First-principles data

With r²SCAN+rVV10, we obtain for the reaction Si-N + HBr → Si-Br + H-N of one molecule with one Si-N bond in a-Si4O5N2 (at one 1.75 Å bond picked for a low transition state, with the attacked Si bonded to 2 O and 2 N, and the leaving N to 3 Si at angles of 115° and 129° to the bond, in the product) (remark: a learned potential made the glass; the attacked bond doesn't fully break) an interatomic distance from the attacked Si center to the leaving-group N of 1.94 Å, a Si···Br separation of the attacked centre and the guest molecule's Br of 2.48 Å, a separation between the incoming molecule's Br and the transferred H of 2.23 Å and a r(leaving N···transferred H) of 1.04 Å.